DFT results

compound; symmetry; method; magnetic moment per atom [μ_B/atom]
MgFeCo; Imma; r2SCAN; 1.4
BaSrGa4; P6/mmm; r2SCAN; 0.0